DFT results

Task: estimate the r2SCAN ΔSCF on r2SCAN+rVV10 geometries result for a surface Ir atom (bonded to H and 9 Ir, and to Al of the adsorbate; 0.1 Å above the adsorbate-free surface's top heavy atom; one of 3 alike) beside reacted AlH3(NMe3) (split into C3H9AlN (on Ir) and 3 × H (on Ir)) on adsorbate-free Ir(111) (at a coverage of 0.98/nm²) (remark: its lab check passed, but had no case like this; other products may be lower).
Answer: Ir 4f7/2 BE (vs. E<sub>F</sub>, one-point calibration to experiment) 60.72 eV, Ir 4f7/2 relative binding energy (substrate line set to zero) -0.09 eV, Ir 4f7/2 BE shift from the substrate line (initial-state part only) -0.32 eV and final-state relaxation term in BE(Ir 4f7/2) − BE(substrate Ir 4f7/2) 0.23 eV

Task: estimate the ωB97M-V//PBE0-D3(BJ) result for the gas-phase reaction GaH2 → GaH + H (remark: not checked against measurements).
Answer: bond dissociation energy at 298 K (as an enthalpy) 164.1 kJ/mol, reaction Gibbs energy, Δ<sub>r</sub>G, at T = 298 K and p = 1 bar 137 kJ/mol, reaction Gibbs energy, Δ<sub>r</sub>G, at T = 500 K and p = 1 bar 119 kJ/mol and reaction Gibbs energy, Δ<sub>r</sub>G, at T = 700 K and p = 1 bar 99 kJ/mol